Computed values

| formula | space group | system | method | result |
|---|---|---|---|---|
| Rb2Sc2As2S | I4/mmm | - | DFT (LDA) | average DOS within approximately ±0.2 eV of the Fermi level 0.319 states/eV per atom |
| Cu2RhAl3 | P4/mmm | - | DFT-HSE06 | average DOS within approximately ±0.2 eV of the Fermi level 0.258 states/eV per atom |
| Ag$_2$S$_3$ | #71 | - | MGGAC | average DOS within approximately ±0.2 eV of the Fermi level 0.320 states/eV per atom |
| Ta$_2$WB$_6$ | #166 | - | vdW-DF-C09 | average DOS within approximately ±0.2 eV of the Fermi level 0.362 states/eV per atom |
| VCrPt$_6$ | #123 | - | DFT (LDA) | average DOS within approximately ±0.2 eV of the Fermi level 0.995 states/eV per atom; degree of spin polarisation around E$_F$ 56.83 %; largest local spin magnetic moment μ$_{spin}$ 2.900 Bohr magnetons |
| La$_4$Ir$_3$Ga | #25 | at p = 3 GPa | DFT-PBEsol | average DOS within approximately ±0.2 eV of the Fermi level 0.560 states/eV per atom |
| Ni$_5$GaP | #123 | ε$_{biax}$ = -1.6% in the (100) plane | HSE12 | average DOS within approximately ±0.2 eV of the Fermi level 0.085 states/eV per atom; strain-induced change in total energy 5.986 meV per atom; half-trace of the in-plane stress tensor (compression negative) -5.397 GPa |
| LaV2Si2C | P4/mmm | on the lattice of LaW2Si2C | vdW-DF-cx | average DOS within approximately ±0.2 eV of the Fermi level 0.747 states/eV per atom |